First-principles data

## CoPd₃ (space group Pm3̄m)
EAM (force field) results
VRH shear modulus G: 62.32 GPa
VRH Young's modulus: 169.7 GPa
elastic constant C11: 252.1 GPa
elastic constant C12: 179.6 GPa
elastic constant C44: 89.64 GPa
Poisson's ratio (Voigt–Reuss–Hill average): 0.361

## ReFeNi2 (space group Pmmm)
MACE-MPA-0 (machine-learned potential) results
remark: not the ground state
VRH shear modulus G: 106.1 GPa
VRH Young's modulus: 274.5 GPa
Γ-point frequency of the computational cell's topmost phonon branch: 251.0 cm⁻¹
Poisson's ratio (Voigt–Reuss–Hill average): 0.294
polycrystalline longitudinal elastic wave velocity vl: 5.438 km s⁻¹
transverse sound velocity vt of the polycrystalline aggregate: 2.938 km s⁻¹

## Li₂VNbO₆ (space group R3̄), on the lattice of Li2TaNbO6
CHGNet 0.3.0 (machine-learned potential) results
VRH shear modulus G: 56.79 GPa
VRH Young's modulus: 126.9 GPa
elastic constant C11: 140.7 GPa
elastic constant C12: 15.90 GPa
elastic constant C13: 26.25 GPa
elastic constant C33: 87.17 GPa

## Li3NbS4 (space group P-43m)
PBE results
VRH shear modulus G: 6.30 GPa
VRH Young's modulus: 15.68 GPa
elastic constant C11: 28.22 GPa
elastic constant C12: 1.18 GPa
elastic constant C44: 3.57 GPa